First-principles data

formula & space group & system & theory & relative change in the (0001) interplanar spacing [%] \\
\hline
TaTi$_{2}$C$_{2}$Si & P6$_{3}$mc & (0001) plane strained biaxially by +1.5% & GGA-PBE & -1.271 \\